First-principles data

| Formula | Space group | Case | Theory | Density of states within about 0.4 eV of the Fermi energy [states/eV per atom] |
|---|---|---|---|---|
| pyrite-type PdAs2 | - | - | optB88-vdW | 0.262 |
| NbSiAs | P4/nmm | Pb substituting for As, 1 in 8 | r2SCAN | 0.236 |
| ordered Si3.5Ge0.5C3 | Imm2 | - | PBE | 0.072 |
| Mg2Sc | P63/mmc | neutral Mg-site vacancy, supercell of 24 atoms | r2SCAN | 1.000 |
| Ag12Sn3Sb | Pmm2 | - | r2SCAN+rVV10 | 0.244 |
| CaCuO2 | P4/mmm | neutral Ca-site vacancy, supercell of 32 atoms | PBEsol | 0.319 |
| δ-AuSn | P63/mmc | neutral B interstitial defect, supercell of 32 atoms | PBE | 0.380 |
| KNb4O5F | P4/mmm | - | r2SCAN | 0.202 |